DFT results

GGA-PBEsol run on CaMnF4 (P21/c) finished: computed minimum direct band gap = 2.76 eV
HSE run on Cs2Ti2O5 (C2/m) finished: computed minimum direct band gap = 5.17 eV, computed band gap with SOC = 5.17 eV
r2SCAN+U run on Mn₂As₂O₇ (C2/c, #15) finished: magnetization M = 0.0 μ_B/atom
r2SCAN+U run on Fe₁₄Ca₄O₂₅ (112̄0) surface (P321, #150) (remark: may be polar) finished: specific surface energy = 1.2 J/m^2